Simulation summary

Q: What does transition-state theory on optB88-vdW//r²SCAN+rVV10 give for tetrakis(ethylmethylamido)hafnium adsorbed on a full inhibitor layer of (dimethylamino)trimethylsilane (bound by SiMe3(NMe2) + H* → SiC3H9* + C2H7N; 2.8 per nm²), less one molecule per cell, on OH-terminated amorphous SiO2 (4.1 OH nm⁻²) (1.45 nm² cell) (remark: not checked against measurements; one patch of a glass that a learned potential made; the slab has a lower form; with estimated vibrations)?
A: The 150 °C rate constant for desorption as the intact molecule, as log10(k/s⁻¹) is 7.6, the 250 °C rate constant for desorption as the intact molecule, as log10(k/s⁻¹) is 10.0 and the 350 °C rate constant for desorption as the intact molecule, as log10(k/s⁻¹) is 11.7.